Formula & Symmetry & Theory & Result & expt. \\
\hline
Tl2ZnSnS4 & I-42m & DFT-r2SCAN & density 5.97 g/cm3; cohesive energy per atom 3.17 eV atom⁻¹ & - \\
V2O5 & P4/n, no. 85 & r²SCAN+rVV10 & density 3.59 g/cm3; cohesive energy per atom 5.93 eV atom⁻¹ & V2O5 (Pmmn): density 3.357 g/cm³, cohesive energy 5.56 eV per atom \\
AlTi4N5 & R-3m, no. 166 & DFT (LDA) & density 5.38 g/cm3; decomposition energy (negative if stable) 42 meV atom⁻¹; D(E_F) 0.31 per eV per atom & - \\
CoSeO4·H2O & C2/c, no. 15 & r²SCAN+U & density 3.80 g/cm3; decomposition energy (negative if stable) -27 meV atom⁻¹ & - \\
AlV2N3 & R-3m, no. 166 & DFT-r2SCAN & density 5.67 g/cm3; decomposition energy (negative if stable) 123 meV atom⁻¹; cohesive energy per atom 5.87 eV atom⁻¹; D(E_F) 0.04 per eV per atom & - \\
TlSrMg3V3O12 & C2/c, no. 15 & DFT-r2SCAN & density 4.63 g/cm3; decomposition energy (negative if stable) 3 meV atom⁻¹; cohesive energy per atom 5.61 eV atom⁻¹ & - \\
TlCu3In6SnTe13 & R3, no. 146 & r²SCAN+rVV10 & density 5.92 g/cm3; cohesive energy per atom 3.10 eV atom⁻¹ & - \\
Ta2W3Si10 & Cccm, no. 66 & DFT-r2SCAN & density 9.59 g/cm3; decomposition energy (negative if stable) 51 meV atom⁻¹; cohesive energy per atom 6.09 eV atom⁻¹; D(E_F) 0.15 per eV per atom & - \\